Simulation summary

InSn (P4/mmm) by r2SCAN meta-GGA (remark: without LO-TO splitting) -> highest-frequency Γ mode without LO–TO splitting 81 cm^-1
SrAgBi (P63mc), on the lattice of CaAgBi by HSE06 hybrid DFT -> computed Eg (direct) 0.426 eV
Ga3BAs4 (P-4m2) by r2SCAN meta-GGA -> volume 20.3 A^3/atom
AuP (Imma) by DFT (PBEsol) -> length of lattice vector a 3.247 Å, b lattice parameter 8.971 Å, lattice constant c 5.534 Å, theoretical density 9.391 g cm⁻³, average nearest-neighbor distance ⟨dNN⟩ 2.265 Å
PbZn3S4 (P-43m) by DFT (PBEsol) -> CBM effective mass 0.32 mₑ
InGa4PSb4 (I-4), in the unit cell of InAl4PSb4 by DFT (PBEsol) (remark: doubtful: the gap is so narrow that the bands may be crossed or inverted) -> computed VBM–CBM gap 0.05 eV
NaMnCl3 (R-3), (11-20)-plane biaxial strain: +3% by r2SCAN meta-GGA -> maximum atom-resolved spin moment 4.574 Bohr magnetons, strain energy per atom 5.882 meV atom⁻¹, mean in-plane stress (negative in compression) 1.314 GPa
CuAu2 (C2/m) by SevenNet-l3i5 (machine-learned potential) -> volume 16.2 A^3/atom